PBEsol gives adsorbed atomic F on the (110) surface of NiAl (space group Pm-3m) (unreconstructed, with the step along [1-11], on the vicinal (5 4 -1) surface with terraces 10.5 Å wide, one F per 9.9 Å of step, with F at the step, bonded to 1 Al of the step's edge) (remark: not checked against measurements; on a coarse k-mesh; may be a saddle) an energy above the most favorable binding site at the step of 0.20 eV.
PBEsol predicts that adsorbed C* on the (100) facet of TiN (space group Fm-3m) (unreconstructed, with the step along [010], on the vicinal (501) surface with terraces 10.5 Å wide, one C per 8.4 Å of step, with C at the step, bonded to 1 N of the step's edge and 1 Ti of the terrace) (remark: not checked against measurements; the surface rearranges with the guest at the step, so a lower structure may exist; on a coarse k-mesh; may be a saddle) has an energy above the most favorable binding site at the step of 0.68 eV.
PBEsol predicts that adsorbed C* on the (111) facet of Ir (space group Fm-3m) (C in an hcp site at the close-packed B-type step (triangular microfacet) of unreconstructed vicinal (332), coordinated to 1 step-edge Ir and 2 terrace Ir, terrace width 12.5 Å, one C per 8.1 Å of step) (remark: not checked against measurements; on a coarse k-mesh; may be a saddle) has an energy above the most favorable binding site at the step of 0.33 eV.
PBEsol gives adsorbed atomic O on the (110) surface of W (space group Im-3m) (unreconstructed, with the step along [1-11], on the vicinal (5 4 -1) surface with terraces 11.6 Å wide, one O per 8.2 Å of step, with O at the step, bonded to 2 W of the terrace and 1 W of the step's foot) (remark: not checked against measurements; on a coarse k-mesh; may be a saddle) an energy above the most favorable binding site at the step of 0.59 eV.